First-principles data

## Cs2Rb3H5 [C2/m]
optB88-vdW results
remark: doubtful: it includes the strain energy of another functional's geometry
heat of formation: -0.28 eV atom⁻¹

## Mo$_{2}$SiC [Imm2, no. 44]
DFT-PBEsol results
heat of formation: -0.01 eV atom⁻¹

## Zr$_{2}$TiRh [P4/mmm, no. 123]
DFT (LDA) results
heat of formation: -0.40 eV atom⁻¹

## V6PtMg [Pm-3]
DFT (LDA) results
heat of formation: -0.05 eV atom⁻¹

## CaPtAl$_{3}$ [I4mm, no. 107]
DFT (LDA) results
heat of formation: -0.71 eV atom⁻¹

## Ti$_{6}$AgSb$_{2}$ [P$\bar{6}$2m, no. 189]
LAK results
heat of formation: -0.16 eV atom⁻¹

## Sr2SeH2 [I4/mmm]
DFT-r2SCAN results
heat of formation: -1.30 eV atom⁻¹

## Pb$_{3}$STe$_{2}$ [P$\bar{3}$m1, no. 164]
PET-OMat-S (machine-learned potential) results
heat of formation: -0.44 eV atom⁻¹